{"formula": "alpha-V2O5", "sg": "Pmmn", "xc": "r2SCAN meta-GGA", "incompressibility [GPa]": 65, "experiment": "bulk modulus 50 GPa"}
{"formula": "MgZr4Pt4Au2Pb4Sn", "sg": "I-4", "xc": "r²SCAN+rVV10", "incompressibility [GPa]": 123}
{"formula": "CuNi2Te2", "sg": "Pmm2", "xc": "r2SCAN meta-GGA", "incompressibility [GPa]": 86}
{"formula": "CuNbF8", "sg": "P2_1/c", "xc": "r²SCAN+rVV10", "incompressibility [GPa]": 22}
{"formula": "BaLaMgWO5N", "sg": "P1", "xc": "r2SCAN meta-GGA", "incompressibility [GPa]": 132}
{"formula": "NbOsSi2", "sg": "Pbam", "xc": "r2SCAN meta-GGA", "incompressibility [GPa]": 235}
{"formula": "CoRuP2", "sg": "P63/mmc", "xc": "r2SCAN meta-GGA", "incompressibility [GPa]": 217}
{"formula": "HfGa2Al", "sg": "P-3m1", "xc": "r2SCAN meta-GGA", "incompressibility [GPa]": 108}